r²SCAN+rVV10 gives the (010) surface of CsTmCdTe3 in Cmcm (ending in half a plane of Cs over 2 Te) (remark: 4f levels left out) a calculated surface band gap of 1.84 eV.

r2SCAN predicts that a hexagonal Ce3AlVS7(10-10) slab in P63 (outermost layer S, subsurface S and Ce) has a calculated surface band gap of 0.35 eV.

r2SCAN predicts that an orthorhombic Sr2ZnO3(100) slab in Pnma (outermost layer O, subsurface Sr) has a calculated surface band gap of 1.74 eV.

r2SCAN gives a corundum-type Mg4Ta2O9(0001) slab (outermost layer Mg, subsurface 3 O) a calculated surface band gap of 4.85 eV.

r²SCAN+rVV10 predicts that the (100) surface plane of borcarite (Ca4Mg[B4O6(OH)6](CO3)2) (outermost layer H, subsurface 2 O) has a calculated surface band gap of 4.51 eV.

r2SCAN gives a rhombohedral GdOF(0001) slab (outermost layer F, subsurface Gd) a calculated surface band gap of 4.88 eV.

r2SCAN gives an orthorhombic BaSi2(100) slab (outermost layer Ba, subsurface Si) a calculated surface band gap of 1.03 eV.

r2SCAN predicts that an orthorhombic Be2PN3(110) slab in Cmc21 (outermost layer BePN2, subsurface BeN) has a calculated surface band gap of 3.98 eV.

r2SCAN predicts that a calcite CaCO3(10-11) slab (outermost layer a half-occupied layer of CaO2, subsurface CO) has a calculated surface band gap of 5.12 eV.

r²SCAN+U gives the (01-15) surface of Sr3Mn2O8 in R-3m (ending in O over 2 O) a calculated surface band gap of 2.02 eV.

r2SCAN gives a tetragonal Cs2CuF6(112) slab in I4/mmm (outermost layer 2 F, subsurface Cs2CuF2) a calculated surface band gap of 0.07 eV.

r2SCAN predicts that a triclinic SrBi2B4O10(01-1) slab in P-1 (outermost layer O, subsurface O and Bi) has a calculated surface band gap of 3.74 eV.

r2SCAN predicts that a tetragonal In2MoO6(101) slab in P42/mnm (outermost layer InO, subsurface O) has a calculated surface band gap of 1.34 eV.

r²SCAN+U predicts that a tetragonal Ba2VO4(100) slab in I4/mmm (outermost layer Ba2VO4, subsurface Ba2VO4) has a calculated surface band gap of 0.34 eV.

r²SCAN+rVV10 gives a monoclinic BiAlS3(001) slab in P21/c (outermost layer Bi, subsurface S and S) a calculated surface band gap of 2.35 eV.

r2SCAN gives the (14-50) surface of Y3IrO6 in R-3 (ending in YO2 over YIrO2) a calculated surface band gap of 0.00 eV.

r²SCAN+U predicts that a monoclinic Na3Mn2SbO6(131) slab in C2/m (outermost layer O, subsurface Na3Mn2SbO4) has a calculated surface band gap of 1.27 eV.

r2SCAN gives the (001) surface of Ba2VN3 in Cmce (ending in N over Ba) a calculated surface band gap of 1.78 eV.

r²SCAN+rVV10 predicts that a monoclinic Ni2PtS6(20-1) slab in C2/m (outermost layer 3 S, subsurface Ni2Pt) has a calculated surface band gap of 0.13 eV.

r2SCAN gives a monoclinic LaTiF7(10-1) slab in P21/c (outermost layer La, subsurface 2 F) a calculated surface band gap of 4.79 eV.

r2SCAN predicts that an orthorhombic La2TiO5(210) slab (outermost layer O, subsurface 2 O) has a calculated surface band gap of 3.84 eV.

r²SCAN+rVV10 predicts that a triclinic Ca(H2SO4)2(HSO4)2(001) slab in P-1 (outermost layer HO, subsurface O) has a calculated surface band gap of 6.77 eV.

r²SCAN+rVV10 predicts that an orthorhombic KTlBr4(010) slab in Pnna (outermost layer a half-occupied layer of K, subsurface Br) has a calculated surface band gap of 2.08 eV.

r²SCAN+rVV10 gives the (110) surface of KAgSe in P4/nmm (ending in half a plane of Ag over KSe) a calculated surface band gap of 0.91 eV.

r²SCAN+rVV10 gives the (101) surface of Bi2OS2 in P4/nmm (ending in BiS over O) a calculated surface band gap of 0.59 eV.

r2SCAN gives the (0001) surface of La3SnO6 in R-3 (ending in half a plane of Sn over 3 O) a calculated surface band gap of 2.32 eV.

r2SCAN predicts that a monoclinic Bi2MnS4(31-2) slab in C2/m (outermost layer S, subsurface Bi, S and BiS2) has a calculated surface band gap of 1.14 eV.

r2SCAN gives a rhombohedral MgZrO3(11-20) slab in R3c (outermost layer a half-occupied layer of O, subsurface O, a half-occupied layer of O and Mg2Zr2) a calculated surface band gap of 4.53 eV.

r²SCAN+rVV10 gives the (10-10) surface of α-MnTe in P63/mmc (ending in Te over 2 Mn) a calculated surface band gap of 0.74 eV.

r2SCAN gives a chalcopyrite CdGeP2(101) slab (outermost layer a half-occupied layer of P, subsurface Cd) a calculated surface band gap of 0.77 eV.

r²SCAN+rVV10 gives the (010) surface of CdZnSe2 in Cm (ending in CdZnSe2 over CdZnSe2) a calculated surface band gap of 1.31 eV.

r²SCAN+U+rVV10 gives a trigonal TiBr2(10-11) slab in P-3m1 (outermost layer Br, subsurface Ti) a calculated surface band gap of 1.99 eV.